DFT results

Calculations on the (100) facet of orthorhombic Co3NiSiGe [Pmn21] (d_slab = 3.7 Å) with PBEsol yield a mean nearest-neighbour (NN) spacing of 2.366 Å, a film thickness t from the outermost nuclear positions of 2.255 Å and a shortest interatomic distance of 2.259 Å.
Calculations on the (100) facet of tetragonal Ag5Cu3 [I4mm] (d_slab = 3.9 Å) with r2SCAN yield a mean nearest-neighbour (NN) spacing of 2.560 Å, a film thickness t from the outermost nuclear positions of 2.911 Å and a shortest interatomic distance of 2.377 Å.
With r2SCAN, we obtain for the (110) surface of V2WRh [P4/mmm] (4.3 Å film) a mean nearest-neighbour (NN) spacing of 2.470 Å, a film thickness t from the outermost nuclear positions of 1.989 Å and a shortest interatomic distance of 2.465 Å.
Calculations on the (010) surface of Ru3Ga2Al [Cmmm] (19.0 Å film) with r2SCAN yield a mean nearest-neighbour (NN) spacing of 2.574 Å, a film thickness t from the outermost nuclear positions of 16.96 Å and a shortest interatomic distance of 2.555 Å.
Calculations on the (100) facet of tetragonal HfNb2Si2 [P4/mbm] (d_slab = 3.4 Å) with r2SCAN yield a mean nearest-neighbour (NN) spacing of 2.610 Å, a film thickness t from the outermost nuclear positions of 2.007 Å and a shortest interatomic distance of 2.494 Å.
Calculations on a 2D slab of monoclinic MnSn2O2Cl2 [C2/m] (2 layers thick) with r2SCAN+rVV10 (remark: not the ground state) yield a mean nearest-neighbour (NN) spacing of 2.249 Å, a separation of the outermost nuclei along the surface normal of 10.03 Å and an average layer spacing d_avg of 6.475 Å.
With r2SCAN, we obtain for the (11-20) surface of TaWMo4Al2 [R-3m] (11.1 Å film) a mean nearest-neighbour (NN) spacing of 2.667 Å, a film thickness t from the outermost nuclear positions of 9.038 Å and a shortest interatomic distance of 2.569 Å.
With PBEsol, we obtain for a film, in (110) orientation, of Sr2PdCuAs4 (thickness t ≈ 8 Å (ordered-cell indices), Ni substitution at the outermost Pd sites) a mean nearest-neighbour (NN) spacing of 2.554 Å, a separation of the outermost nuclei along the surface normal of 6.484 Å and a shortest interatomic distance between a substituted site and the remainder of the film of 2.241 Å.